Formula & Symmetry & Functional & Remark & Formation energy [eV per atom] \\
\hline
Mg2SiGeSe6 & R3 & DFT-HSE06 & - & -0.62 \\
CdGePAs & I2$_1$2$_1$2$_1$ & DFT-HSE06 & doubtful: it includes the strain energy of another functional's geometry & -0.15 \\